First-principles data

| formula | space group | case | functional | lattice parameter a [Å] | unit-cell edge length c [Å] | mass density [g/cm^3] | avg. NN distance r_NN [Å] | minimum first-shell coordination distance d_min of Se [Å] | largest Se–ligand distance in the first coordination shell [Å] | lab value |
|---|---|---|---|---|---|---|---|---|---|---|
| wurtzite MgSe | P63mc | -0.75% uniaxial strain along [11-20] | HSE06 hybrid DFT | 4.225 | 6.819 | 3.271 | 2.570 | 2.570 | 2.579 | unstrained MgSe (hexagonal, P63mc): a = 4.145, c = 6.723 Å; unstrained MgSe (rock salt, Fm-3m): density = 4.21 g/cm³ |